Calculated properties

Calculations on the (100) surface of MgCdSSe (space group Pmn21) (8.3 Å film) with hybrid DFT (HSE06) yield a surface energy σ of 0.39 J/m^2.
Calculations on AlKSeS (space group C2, #5) with DFT (PBEsol) yield a hole effective mass (harmonic mean over directions) of 1.236 m_0, a highest phonon frequency at q = 0 for the cell used in the calculation of 492.5 cm⁻¹, a median optical excitation energy of 6.460 eV and a mixing energy relative to KAlS₂ and KAlSe₂ in the C2/c structure of 3.755 meV per atom.